Calculated properties

formula, symmetry, theory, result
Cd₂TeSO₈, #115, HSE06, computed energy band gap 4.03 eV
MgMnCu₂N, #123, r2SCAN, magnetic moment 0.00 μ_B/atom